DFT results

formula  method  remark  result
amorphous Ni53Y42Ta5 (at.%)  r²SCAN  a learned potential made the glass  density 6.779 g/cm^3; average coordination number 11.6; mean nearest-neighbour bond distance 2.972 angstrom; E_form -0.249 eV/atom
amorphous Si27As20Te53 (at.%)  r2SCAN+rVV10  a learned potential made the glass  density 4.527 g/cm^3; Young's modulus (Y) 19.1 GPa; average coordination number 2.74; mean nearest-neighbour bond distance 2.532 angstrom; E_form 0.0430 eV/atom
amorphous B75N15Si10 (2.677 g/cm3)  r2SCAN+rVV10  a learned potential made the glass  Young's modulus (Y) 352 GPa; average coordination number 5.12; mean nearest-neighbour bond distance 1.773 angstrom; E_form -0.0383 eV/atom; calculated pressure 3.4 GPa
amorphous B0.56Al0.44O1.11N0.26  r2SCAN with HSE06's shift  a learned potential made the glass  computed Eg (Tauc) 5.61 eV; refractive index at 633 nm 1.664